First-principles data

| crystal | symmetry | method | result |
|---|---|---|---|
| Na2HgTe | Fm-3m | DFT (PBEsol) | hole mass (harmonic mean over directions) 0.224 m_e; shear modulus (Hill average) 15.51 GPa; Young's modulus (Hill average) 38.35 GPa; elastic constant C11 48.71 GPa; elastic constant C12 11.98 GPa |
| Mg3BN3 | P4/mmm | DFT (PBEsol) | lowest optical phonon at the zone centre (negative if imaginary) 145.3 cm⁻¹; mean lattice thermal conductivity at 300 K 15.72 W/(m K); lattice thermal conductivity across the c axis at 300 K 18.39 W/(m K); mean lattice thermal conductivity at 300 K with a single isotope of each element 16.18 W/(m K) |